DFT results

When a defect of charge +2 consisting of holes self-trapped as a peroxide in an amorphous oxide of indium, gallium and zinc in the atomic ratio 1:2:1 (mean over sites at the top of the valence band, Fermi level at the conduction band minimum, against the perfect film) is calculated with HSE06 hybrid DFT (remark: a learned potential made the glass; not checked against measurements, and a related check on crystals missed), the E_form, charge state +2 is 3.62 eV.